DFT results

- Sc3ZrCu2 (P4/mmm), +2.4% biaxial strain in the (001) plane: PBEsol cell volume per atom 19.0 Å³/atom
- AlBNP (Pmm2, #25): PET-MAD-S 1.6 (machine-learned potential) (remark: doubtful: it relaxed to a cell whose proportions differ from the given one's by over 8%) cell volume per atom 11.3 Å³/atom
- RhPt (R-3m): rSCAN cell volume per atom 14.5 Å³/atom
- AlNbO4 (Cmmm, #65), +1.5% uniaxial strain along [100]: r2SCAN cell volume per atom 10.4 Å³/atom
- V4In3 (P6/mmm, #191): PBEsol (remark: not the ground state; doubtful) cell volume per atom 17.0 Å³/atom
- VPd3Au2 (Cmmm): HSE06 (remark: not the ground state; doubtful) cell volume per atom 16.0 Å³/atom
- BaTeSe2 (P4mm, #99): PBEsol cell volume per atom 30.3 Å³/atom
- MgCdTe2 (P-4m2): PET-MAD-S 1.6 (machine-learned potential) cell volume per atom 34.4 Å³/atom